Simulation summary

formula, space group, case, theory, remark, substitution energy E_sub [eV]
trigonal TiZrHfN3, P3m1, "Ti-site Nb (NbTi), 1 out of 4", r2SCAN meta-GGA, -, 1.37
SnGe2Si3N8, Pm, "Sb substituting for Ge (site 1 of 2), 1 in 4", DFT (PBE), doubtful: it includes the strain energy of another functional's geometry, 3.76
Z-phase CrNbN, -, "Cr-site Ti (TiCr), 1 out of 8", DFT (PBE), -, -0.48
TiSi2C3, P3m1, "Ta substituting for Ti (site 1 of 2), 1 in 8", DFT (PBEsol), -, 0.90
wurtzite copper monoiodide, P6_3mc, "I-site Te (TeI), 1 out of 18", PET-OMat-S+D3(BJ) (machine-learned potential), -, 0.76
trigonal ordered Ge0.75Si0.25, P3m1, "Si-site C (CSi) (site 1 of 2), 1 out of 8", DFT-LDA, doubtful: it includes the strain energy of another functional's geometry, 2.57
monoclinic SnPb2S3, P2_1/m, "Pb-site Al (AlPb) (site 2 of 2), 1 out of 8", PET-OMAD-S (machine-learned potential), -, -0.50
Zn3P2S8, P-4n2, "Ga substituting for Zn (site 2 of 2), 1 in 6", DFT (PBEsol), -, 1.62
Ga3Al3P4Sb2, Pmm2, "As substituting for Sb (next to 4 Ga), 1 in 4", DFT (PBEsol), -, -0.50
cubic silver tetrathioarsenate (Ag3AsS4), P-43m, "As-site Bi (BiAs), 1 out of 4", PET-MAD-S 1.6 (machine-learned potential), -, 0.36
tetragonal strontium acetylide, I4/mmm, "Sr-site Ba (BaSr), 1 out of 8", rVV10, -, 0.38
hexagonal molybdenum mononitride (MoN), P6_3/mmc, "Mo-site W (WMo) (site 1 of 2), 1 out of 16", DFT (PBE), -, 0.21
trigonal ScYN2, P3m1, "Y-site Pb (PbY) (site 1 of 3), 1 out of 9", SevenNet-l3i5 (machine-learned potential), -, 5.61
trigonal ordered InSe0.75S0.25, P3m1, "In-site Ge (GeIn) (site 1 of 4), 1 out of 16", PBE+D3(BJ), -, 1.28
AlMoB MAB phase, Cmcm, "Al-site Pb (PbAl), 1 out of 10", DFT (PBE), doubtful: it includes the strain energy of another functional's geometry, 3.42
rutile titanium(IV) oxide, -, "Ti-site Zr (ZrTi), 1 out of 8", DFT (PBE), -, -0.91